VCr5 in No. 65, neutral missing chromium atom (next to 4 Cr and 4 V), 24-atom cell by vdW-DF-C09 -> D(E) averaged from about 0.4 eV below to about 0.4 eV above EF 0.741 states/eV per atom
MnIr2Ni6 in P-1 by GGA-PBEsol (remark: not the ground state) -> longitudinal wave speed cL in a polycrystal 5.572 km s⁻¹, polycrystalline shear wave velocity 2.971 km s⁻¹, Debye characteristic temperature from elastic data 439.0 K
Au2Ag in No. 141, neutral silver self-interstitial, 24-atom cell by HSE -> D(E) averaged from about 0.4 eV below to about 0.4 eV above EF 0.234 states/eV per atom
KLiCu2Br4 in No. 23, (0 0 1)-oriented surface, 12.5 Å film by HSE12s -> theoretical bandgap 3.9 eV
Li2Cd2Ag in P4/m by WC -> D(E) averaged from about 0.4 eV below to about 0.4 eV above EF 0.308 states/eV per atom
Ti4N in Cmmm, neutral Ti vacancy (14-fold site), 30-atom cell by r²SCAN -> D(E) averaged from about 0.4 eV below to about 0.4 eV above EF 0.836 states/eV per atom
V2ReMoS8 in Pmm2, neutral H interstitial, 24-atom cell, from the pure elements by r²SCAN (remark: doubtful: it includes the strain energy of another functional's geometry) -> defect formation enthalpy ΔHf 0.1 eV
Ta3Ir5 in No. 65, neutral missing tantalum atom (next to 8 Ir and 4 Ta), 32-atom cell by HSE -> D(E) averaged from about 0.4 eV below to about 0.4 eV above EF 0.446 states/eV per atom
Sn2TiS4Se2 in No. 12 by r2SCAN+D3(BJ) -> lattice parameter along the a axis 13.50 Å, lattice constant b 3.628 Å, c-axis lattice parameter 8.783 Å, ρ_calc 4.588 g/cm³, average nearest-neighbor distance ⟨dNN⟩ 2.533 Å, conventional unit cell angle β 105.9 deg
HfPtNiZn in F-43m by r²SCAN -> D(E) averaged from about 0.4 eV below to about 0.4 eV above EF 0.566 states/eV per atom
Ga4As3Bi in Amm2 by HSE -> theoretical occupied-unoccupied gap 0.027 eV
RbInP in No. 12, (0 1 0)-oriented surface, 6.2 Å film by optPBE-vdW -> ionization potential 3.0 eV